Calculated properties

We ran LAK on r²SCAN geometries on a Zn atom (bonded to 5 O; 2.36 Å from the defect) at an O vacancy holding two H (charge +2; as one H on metal and a hydroxyl; the missing O was bonded to 4 Zn; nearest metals Zn at 1.9 Å, Zn at 1.9 Å, Zn at 2.3 Å, Zn at 2.9 Å and Zn at 3.1 Å) in non-crystalline Ga-Zn oxide of metal composition Ga:Zn = 1:5 (remark: such values missed their lab check; a learned potential made the glass) and found that its C_Q (e²qQ/h) of ⁶⁷Zn is -36.1 MHz.

We ran LAK on r²SCAN geometries on a Zn atom (bonded to 4 O; 2.91 Å from the defect) at an O vacancy holding two H (charge 0; as two H on metals; the missing O was bonded to 2 In and 2 Zn; nearest metals Zn at 2.1 Å, Zn at 2.1 Å, In at 2.2 Å, In at 2.8 Å and Zn at 3.2 Å) in non-crystalline In-Zn oxide of metal composition In:Zn = 1:5 (remark: such values missed their lab check; a learned potential made the glass) and found that its C_Q (e²qQ/h) of ⁶⁷Zn is 15.3 MHz.